First-principles data

r2SCAN with semicore states run on amorphous InGaZnO4 generated with a cooling rate of 3 K/ps, O atom (bonded to 1 In, 2 Ga and 1 Zn at 1.91 to 2.23 Å), defect-free, melt-quenched sample 1 (remark: such values missed their lab check; a learned potential made the glass) finished: C_Q(¹⁷O) = -2.89 MHz
r2SCAN with semicore states run on amorphous In-Zn oxide (In:Zn = 1:1), O atom (bonded to 2 In and 1 Zn at 1.91 to 2.10 Å), defect-free, quenched sample 4 (remark: such values missed their lab check; a learned potential made the glass) finished: C_Q(¹⁷O) = 3.94 MHz